First-principles data

1. amorphous form of InGaZnO<sub>4</sub>, Zn atom (bonded to 4 O; to 5 O without the defect; 3.88 Å from the defect) at an O vacancy (charge +2; the missing O was bonded to 1 In, 1 Ga and 1 Zn; nearest metals In at 2.2 Å, Ga at 2.4 Å, Zn at 2.7 Å, Zn at 2.8 Å and In at 3.2 Å): DFT (r2SCAN) (remark: not checked against measurements; a learned potential made the glass; without the cell's charged background, about 0.2 eV higher per unit of positive charge; with the core hole its sign may differ) initial-state Zn 1s core-level binding energy shift relative to the Zn average in the defect-free film 0.05 eV, Zn 1s BE shift (initial state only, same atom, defective minus pristine) 0.16 eV
2. amorphous multicomponent oxide with In, Ga and Zn cations in a mole ratio of 3:2:1, Zn atom (bonded to 4 O; 3.77 Å from the defect) at interstitial H (charge -1; as H on metal; nearest metals In at 1.7 Å, In at 2.0 Å, Ga at 2.6 Å, Ga at 2.7 Å and Ga at 3.5 Å): DFT (r2SCAN) (remark: not checked against measurements; a learned potential made the glass; usually not the lowest form at this charge; without the cell's charged background, about 0.2 eV higher per unit of positive charge; with the core hole its sign may differ) initial-state Zn 1s core-level binding energy shift relative to the Zn average in the defect-free film -0.16 eV, Zn 1s BE shift (initial state only, same atom, defective minus pristine) 0.18 eV
3. amorphous multicomponent oxide with In, Ga and Zn cations in a mole ratio of 1:3:2, Zn atom (bonded to 5 O; to 4 O without the defect; 2.84 Å from the defect) at interstitial H (charge -1; as H on metal; nearest metals Zn at 1.6 Å, Ga at 1.8 Å, Zn at 2.8 Å, Zn at 2.9 Å and Ga at 2.9 Å): DFT (r2SCAN) (remark: not checked against measurements; a learned potential made the glass; usually not the lowest form at this charge; without the cell's charged background, about 0.2 eV higher per unit of positive charge; with the core hole its sign may differ) initial-state Zn 1s core-level binding energy shift relative to the Zn average in the defect-free film -0.23 eV, Zn 1s BE shift (initial state only, same atom, defective minus pristine) -0.17 eV
4. amorphous In-Ga-Zn oxide (In:Ga:Zn = 1:1:2), Zn atom (bonded to 4 O and 1 H; to 4 O without the defect; 2.03 Å from the defect) at an O vacancy holding one H (charge +1; as H on metal; the missing O was bonded to 2 Ga and 1 Zn; nearest metals Ga at 1.7 Å, Ga at 1.9 Å, Zn at 2.0 Å, In at 3.2 Å and Zn at 3.4 Å): DFT (r2SCAN) (remark: not checked against measurements; a learned potential made the glass; without the cell's charged background, about 0.2 eV higher per unit of positive charge; with the core hole its sign may differ) initial-state Zn 1s core-level binding energy shift relative to the Zn average in the defect-free film 0.35 eV, Zn 1s BE shift (initial state only, same atom, defective minus pristine) 0.45 eV
5. amorphous multicomponent oxide with In, Ga and Zn cations in a mole ratio of 5:1:6, Zn atom (bonded to 4 O; 3.85 Å from the defect) at an O vacancy (charge 0; the missing O was bonded to 2 In and 2 Zn; nearest metals In at 1.6 Å, Zn at 1.8 Å, Zn at 2.1 Å, In at 2.3 Å and Ga at 3.7 Å): DFT (r2SCAN) (remark: not checked against measurements; a learned potential made the glass; with the core hole its sign may differ) initial-state Zn 1s core-level binding energy shift relative to the Zn average in the defect-free film 0.38 eV, Zn 1s BE shift (initial state only, same atom, defective minus pristine) 0.20 eV
6. a-In-Zn-O (cation ratio In:Zn = 1:5), Zn atom (neighbours O at 1.91, 1.96 and 2.00 Å; H at 1.70 Å; nearest metal Zn at 2.84 Å; 1.7 Å from the defect) at an O vacancy holding two H (charge +2; as one H on metal and a hydroxyl; the missing O was bonded to 1 In and 3 Zn; nearest metals Zn at 1.9 Å, Zn at 2.2 Å, In at 2.3 Å, Zn at 2.8 Å and Zn at 3.1 Å): DFT (r2SCAN) (remark: not checked against measurements; a learned potential made the glass; without the cell's charged background, about 0.2 eV higher per unit of positive charge; with the core hole its sign may differ) initial-state Zn 1s core-level binding energy shift relative to the Zn average in the defect-free film 0.73 eV, Zn 1s BE shift (initial state only, same atom, defective minus pristine) 0.69 eV
7. amorphous multicomponent oxide with In, Ga and Zn cations in a mole ratio of 1:1:4, Zn atom (neighbours O at 1.91, 1.94 and 1.97 Å; H at 1.67 Å; nearest metal Zn at 2.82 Å; 1.67 Å from the defect) at an O vacancy holding two H (charge +2; as one H on metal and a hydroxyl; the missing O was bonded to 1 In and 3 Zn; nearest metals Zn at 1.9 Å, Zn at 2.0 Å, Zn at 2.4 Å, In at 2.6 Å and Ga at 3.1 Å): DFT (r2SCAN) (remark: not checked against measurements; a learned potential made the glass; without the cell's charged background, about 0.2 eV higher per unit of positive charge; with the core hole its sign may differ) initial-state Zn 1s core-level binding energy shift relative to the Zn average in the defect-free film 0.56 eV, Zn 1s BE shift (initial state only, same atom, defective minus pristine) 0.72 eV
8. a-Ga-Zn-O (cation ratio Ga:Zn = 1:1), Zn atom (bonded to 4 O; 3.83 Å from the defect) at an O vacancy (charge 0; the missing O was bonded to 2 Ga and 1 Zn; nearest metals Zn at 1.6 Å, Ga at 1.6 Å, Ga at 2.7 Å, Zn at 3.7 Å and Ga at 3.7 Å): DFT (r2SCAN) (remark: not checked against measurements; a learned potential made the glass; with the core hole its sign may differ) initial-state Zn 1s core-level binding energy shift relative to the Zn average in the defect-free film 0.10 eV, Zn 1s BE shift (initial state only, same atom, defective minus pristine) 0.04 eV
9. amorphous In-Ga-Zn oxide (In:Ga:Zn = 1:3:6), Zn atom (with a share of the trapped electrons; neighbours O at 1.93 and 1.98 Å; nearest metal Zn at 2.47 Å; 1.63 Å from the defect) at an O vacancy holding one H (charge -1; as H on metal; the missing O was bonded to 1 Ga and 3 Zn; nearest metals Zn at 1.4 Å, Zn at 1.4 Å, Zn at 1.6 Å, Zn at 3.4 Å and Zn at 3.4 Å): DFT (r2SCAN) (remark: not checked against measurements; a learned potential made the glass; metals trap two of the electrons, and in HSE06 such forms are almost never as stable as charge +1; without the cell's charged background, about 0.2 eV higher per unit of positive charge; with the core hole its sign may differ) initial-state Zn 1s core-level binding energy shift relative to the Zn average in the defect-free film 0.88 eV, Zn 1s BE shift (initial state only, same atom, defective minus pristine) 0.62 eV
10. a-In-Zn-O (cation ratio In:Zn = 1:1), Zn atom (bonded to 4 O; 2.47 Å from the defect) at an O vacancy (charge +2; the missing O was bonded to 1 In and 3 Zn; nearest metals Zn at 2.3 Å, Zn at 2.3 Å, Zn at 2.5 Å, In at 2.5 Å and Zn at 3.0 Å): DFT (r2SCAN) (remark: not checked against measurements; a learned potential made the glass; without the cell's charged background, about 0.2 eV higher per unit of positive charge; with the core hole its sign may differ) initial-state Zn 1s core-level binding energy shift relative to the Zn average in the defect-free film 0.87 eV, Zn 1s BE shift (initial state only, same atom, defective minus pristine) 0.84 eV
11. a-Ga-Zn-O (cation ratio Ga:Zn = 1:2), Zn atom (bonded to 4 O; 3.76 Å from the defect) at an O vacancy (charge 0; the missing O was bonded to 4 Zn; nearest metals Zn at 1.5 Å, Zn at 1.5 Å, Zn at 1.8 Å, Ga at 2.9 Å and Zn at 3.0 Å): DFT (r2SCAN) (remark: not checked against measurements; a learned potential made the glass; with the core hole its sign may differ) initial-state Zn 1s core-level binding energy shift relative to the Zn average in the defect-free film -0.60 eV, Zn 1s BE shift (initial state only, same atom, defective minus pristine) -0.28 eV
12. a-Ga-Zn-O (cation ratio Ga:Zn = 2:1), Zn atom (bonded to 5 O; 3.61 Å from the defect) at interstitial H (charge +1; as a hydroxyl; nearest metals Ga at 2.2 Å, Ga at 2.3 Å, Ga at 2.6 Å, Ga at 2.8 Å and Ga at 3.4 Å): DFT (r2SCAN) (remark: not checked against measurements; a learned potential made the glass; without the cell's charged background, about 0.2 eV higher per unit of positive charge; with the core hole its sign may differ) initial-state Zn 1s core-level binding energy shift relative to the Zn average in the defect-free film -0.14 eV, Zn 1s BE shift (initial state only, same atom, defective minus pristine) 0.04 eV
13. a-In-Zn-O (cation ratio In:Zn = 1:2), Zn atom (bonded to 4 O; 3.14 Å from the defect) at interstitial H (charge -1; as a hydroxyl; nearest metals Zn at 2.5 Å, Zn at 2.5 Å, Zn at 2.7 Å, In at 2.9 Å and Zn at 3.1 Å): DFT (r2SCAN) (remark: not checked against measurements; a learned potential made the glass; it may ionize in a larger cell; metals trap two of the electrons, and in HSE06 such forms are almost never as stable as charge +1; includes a lasting rearrangement of the glass; without the cell's charged background, about 0.2 eV higher per unit of positive charge; with the core hole its sign may differ) initial-state Zn 1s core-level binding energy shift relative to the Zn average in the defect-free film 0.07 eV, Zn 1s BE shift (initial state only, same atom, defective minus pristine) -0.08 eV
14. amorphous multicomponent oxide with In, Ga and Zn cations in a mole ratio of 2:1:1, Zn atom (neighbours O at 1.97, 2.01, 2.03 and 2.49 Å; H at 1.66 Å; nearest metal Zn at 3.04 Å; 1.66 Å from the defect) at an O vacancy holding two H (charge 0; as two H on metals; the missing O was bonded to 1 In, 1 Ga and 2 Zn; nearest metals In at 1.9 Å, Ga at 2.0 Å, Zn at 2.1 Å, Zn at 2.2 Å and Zn at 3.6 Å): DFT (r2SCAN) (remark: not checked against measurements; a learned potential made the glass; with the core hole its sign may differ) initial-state Zn 1s core-level binding energy shift relative to the Zn average in the defect-free film 0.47 eV, Zn 1s BE shift (initial state only, same atom, defective minus pristine) 0.41 eV
15. amorphous multicomponent oxide with In, Ga and Zn cations in a mole ratio of 5:1:3, Zn atom (bonded to 4 O; 3.25 Å from the defect) at an O vacancy holding two H (charge +2; as one H on metal and a hydroxyl; the missing O was bonded to 2 In and 1 Zn; nearest metals In at 2.0 Å, In at 2.1 Å, Zn at 2.3 Å, In at 3.2 Å and Zn at 3.3 Å): DFT (r2SCAN) (remark: not checked against measurements; a learned potential made the glass; without the cell's charged background, about 0.2 eV higher per unit of positive charge; with the core hole its sign may differ) initial-state Zn 1s core-level binding energy shift relative to the Zn average in the defect-free film 0.14 eV, Zn 1s BE shift (initial state only, same atom, defective minus pristine) -0.05 eV
16. amorphous multicomponent oxide with In, Ga and Zn cations in a mole ratio of 4:1:1, Zn atom (bonded to 4 O; 2.85 Å from the defect) at an O vacancy (charge +2; the missing O was bonded to 2 In and 2 Zn; nearest metals In at 2.0 Å, Zn at 2.4 Å, In at 2.7 Å, Zn at 2.8 Å and In at 3.4 Å): DFT (r2SCAN) (remark: not checked against measurements; a learned potential made the glass; includes a lasting rearrangement of the glass; without the cell's charged background, about 0.2 eV higher per unit of positive charge; with the core hole its sign may differ) initial-state Zn 1s core-level binding energy shift relative to the Zn average in the defect-free film 0.22 eV, Zn 1s BE shift (initial state only, same atom, defective minus pristine) 0.48 eV
17. amorphous multicomponent oxide with In, Ga and Zn cations in a mole ratio of 1:2:1, Zn atom (neighbours O at 1.92, 1.96 and 1.99 Å; H at 1.69 Å; nearest metal Ga at 2.91 Å; 1.69 Å from the defect) at an O vacancy holding one H (charge -1; as H on metal; the missing O was bonded to 1 Ga and 3 Zn; nearest metals Zn at 1.7 Å, Zn at 1.8 Å, Zn at 2.3 Å, Ga at 2.8 Å and In at 3.5 Å): DFT (r2SCAN) (remark: not checked against measurements; a learned potential made the glass; metals trap two of the electrons, and in HSE06 such forms are almost never as stable as charge +1; without the cell's charged background, about 0.2 eV higher per unit of positive charge; with the core hole its sign may differ) initial-state Zn 1s core-level binding energy shift relative to the Zn average in the defect-free film 0.60 eV, Zn 1s BE shift (initial state only, same atom, defective minus pristine) 0.84 eV
18. a-Ga-Zn-O (cation ratio Ga:Zn = 1:5), Zn atom (bonded to 5 O; 3.81 Å from the defect) at an O vacancy holding one H (charge -1; as H on metal; the missing O was bonded to 4 Zn; nearest metals Zn at 1.4 Å, Zn at 1.6 Å, Zn at 1.8 Å, Zn at 2.2 Å and Zn at 3.6 Å): DFT (r2SCAN) (remark: not checked against measurements; a learned potential made the glass; metals trap two of the electrons, and in HSE06 such forms are almost never as stable as charge +1; without the cell's charged background, about 0.2 eV higher per unit of positive charge; with the core hole its sign may differ) initial-state Zn 1s core-level binding energy shift relative to the Zn average in the defect-free film -0.56 eV, Zn 1s BE shift (initial state only, same atom, defective minus pristine) -0.16 eV
19. amorphous In-Zn oxide (In:Zn = 1:3), Zn atom (neighbours O at 1.98, 2.06, 2.08 and 2.32 Å; H at 1.71 Å; nearest metal Zn at 2.82 Å; 1.71 Å from the defect) at interstitial H (charge -1; as H on metal; nearest metals Zn at 1.7 Å, Zn at 1.8 Å, In at 2.7 Å, Zn at 2.7 Å and Zn at 2.9 Å): DFT (r2SCAN) (remark: not checked against measurements; a learned potential made the glass; usually not the lowest form at this charge; without the cell's charged background, about 0.2 eV higher per unit of positive charge; with the core hole its sign may differ) initial-state Zn 1s core-level binding energy shift relative to the Zn average in the defect-free film 0.42 eV, Zn 1s BE shift (initial state only, same atom, defective minus pristine) 0.39 eV
20. amorphous multicomponent oxide with In, Ga and Zn cations in a mole ratio of 4:2:3, Zn atom (bonded to 4 O; to 5 O without the defect; 3.98 Å from the defect) at an O vacancy (charge +2; the missing O was bonded to 1 In, 1 Ga and 1 Zn; nearest metals Zn at 2.0 Å, Ga at 2.5 Å, In at 2.5 Å, Zn at 3.2 Å and Ga at 3.6 Å): DFT (r2SCAN) (remark: not checked against measurements; a learned potential made the glass; without the cell's charged background, about 0.2 eV higher per unit of positive charge; with the core hole its sign may differ) initial-state Zn 1s core-level binding energy shift relative to the Zn average in the defect-free film 0.22 eV, Zn 1s BE shift (initial state only, same atom, defective minus pristine) 0.49 eV